Within HSE06, cubic Mn2CoMg in F-43m (remark: not the ground state) is found to have a maximum atom-resolved spin moment of 4.172 μB.

rhombohedral Mn4SnSe8 in R-3m (collinear AFM, moments changing sign from one (10-10) plane to the next) was studied in PBEsol, where its net magnetization equals 0.11 μB per atom.